Simulation summary

compound & space group & system & theory & surface energy per unit area [J/m²] \\
\hline
Hf$_2$Co$_3$Ni$_4$ & #12 & (20-1)-oriented surface & r2SCAN & 2.4 \\
triclinic La$_2$W$_2$O$_9$ & - & (001)-oriented surface & r2SCAN & 0.6 \\
Sc2Ni2Sn & P4/mbm & (111) surface, no spin & r2SCAN & 1.4 \\
Ti$_5$Al$_2$CN$_2$ & #166 & (0001)-oriented surface & r2SCAN & 2.3 \\
VCr2C & Cmcm & (021) surface, no spin & r2SCAN & 3.2 \\
Er$_2$Ni$_2$Au & #65 & (010)-oriented surface, non-spin-polarized & r2SCAN & 1.3 \\
Ba$_5$Sb$_2$O$_2$ & #46 & (101)-oriented surface & r2SCAN & 0.5 \\
La2CuGe6 & Amm2 & (111) surface & r2SCAN & 0.8 \\